DFT results

Calculations on Cr3SiP (space group P-421m, no. 113) with GGA-PBEsol yield a density of 5.443 g/cm³, a mean distance to the nearest neighbour of 2.253 Å, a lattice constant a of 5.336 Å, a lattice constant c of 4.609 Å and a mean distance from the Si site to its 14 nearest neighbours of 2.815 Å.

With GGA-PBE, we obtain for TaRu3 (space group P63/mmc, no. 194) a density of 13.57 g/cm³, a mean distance to the nearest neighbour of 2.720 Å, a lattice constant a of 5.588 Å, a lattice constant c of 4.382 Å and a shortest distance from Ru to another atom of 2.719 Å.

With r²SCAN, we obtain for HfTaSnO6 (space group Imm2, no. 44) a density of 9.854 g/cm³, a mean distance to the nearest neighbour of 2.147 Å, a lattice constant a of 3.567 Å, a lattice constant b of 5.089 Å, a lattice constant c of 10.66 Å and a mean distance from the Sn site to its 8 nearest neighbours of 2.237 Å.

With GGA-PBEsol, we obtain for Cd3SSeTe (space group P3m1, no. 156) a density of 5.497 g/cm³, a mean distance to the nearest neighbour of 2.610 Å, a lattice constant a of 4.338 Å, a lattice constant c of 10.67 Å and a mean distance from the Cd site to its 4 nearest neighbours of 2.665 Å.

With r²SCAN, we obtain for ZrSiGe (space group F222) a density of 6.138 g/cm³, a mean distance to the nearest neighbour of 2.694 Å, a lattice constant a of 5.184 Å, a lattice constant b of 8.830 Å, a lattice constant c of 9.076 Å and a mean distance from the Zr site to its 10 nearest neighbours of 2.878 Å.

Calculations on W4CoP (space group P4/mcc) with GGA-PBE yield a density of 16.12 g/cm³, a mean distance to the nearest neighbour of 2.499 Å, a lattice constant a of 5.877 Å, a lattice constant c of 4.924 Å and a mean distance from the W site to its 15 nearest neighbours of 2.895 Å.

With GGA-PBEsol, we obtain for Li4ReO4 (space group I4/m, no. 87) a density of 5.277 g/cm³, a mean distance to the nearest neighbour of 1.892 Å, a lattice constant a of 7.797 Å and a lattice constant c of 2.878 Å.

With DFT-LDA, we obtain for GaAlP2 (space group Cm, no. 8) a density of 3.322 g/cm³, a mean distance to the nearest neighbour of 2.339 Å, a lattice constant a of 19.83 Å, a lattice constant b of 3.818 Å, a lattice constant c of 6.285 Å and a β of the conventional cell of 90.00 °.